DFT results

| formula | symmetry | method | energy of formation [eV per atom] | experiment |
|---|---|---|---|---|
| MoSi2 | Cccm | r²SCAN | -0.4 | MoSi2 (I4/mmm): formation enthalpy -31.48 kcal/mol (298 K) |